DFT results

1T-VS₂, biaxially strained by -1.5% in the (10-10) plane by r²SCAN+D3(BJ) → V/N 16 Å3/atom